DFT results

Q: What does DFT-HSE06 give for triclinic Bi2SbAsO8 (space group P-1)?
A: The computed direct gap Eg^dir is 4.19 eV, the computed E_gap with SO coupling is 3.89 eV, the density ρ is 8.44 g/cm^3 and the formation energy with respect to competing phases is 89 meV atom⁻¹.

Task: estimate the DFT-r2SCAN result for W2NiRh2Ir3 (space group Amm2).
Answer: compression modulus 338 GPa

Q: What does DFT-r2SCAN give for Ca2HfO4 (space group Pbca)?
A: The E_form is -3.51 eV/atom.

Task: estimate the r2SCAN+rVV10 result for orthorhombic ZnAlSbTe (space group Pca21).
Answer: E_form -0.37 eV/atom

Q: What does r2SCAN+rVV10 give for rock-salt YTe (space group Fm-3m)?
A: The density ρ is 6.22 g/cm^3, the formation energy with respect to competing phases is 35 meV atom⁻¹, the cohesive energy is 4.97 eV/atom and the density of states at the Fermi energy is 0.56 per eV per atom.

Task: estimate the vdW-DF-cx result for monoclinic LiGe6(BF4)N6F6 (space group P21).
Answer: computed E_gap 3.03 eV

Q: What does derived from HSE06, and from the study of doping limits (r2SCAN+rVV10, against HSE06's band edges) give for hexagonal Sr3Ag2S4 (space group P63mc)?
A: The energy span from the hole-doping limit to the electron-doping limit is 1.33 eV.

Task: estimate the DFT-PBEsol result for monoclinic PbV2O6 (space group C2/m).
Answer: density ρ 5.09 g/cm^3 and formation energy with respect to competing phases -3 meV atom⁻¹
Measurements on PbV2O6 (Pnma) find a density of 5.88 g/cm³.